Compound  Space group  Case  Functional  Remark  Result
K2CdSiSe4  I-4  (100) surface, 3.8 Å film  MACE-MPA-0 (machine-learned potential)  -  specific surface energy 0.28 J/m2
CoPt2Ni2  Imm2  (010) surface, 3.6 Å film  r2SCAN meta-GGA  -  vacuum work function 4.89 eV
ordered In0.5Ga0.5Te  P-6m2, hexagonal  Pb_In, substituted fraction x = 1/8  PBE+D3(BJ)  doubtful: the moment doesn't fit the electron count, so bands are partly filled on this k-mesh  calculated HOMO-LUMO gap 0.000 eV
ordered Ba0.25Sr0.75Cl2  Pm-3m, cubic  -  DFT (PBEsol)  -  E_f -2.57 eV/atom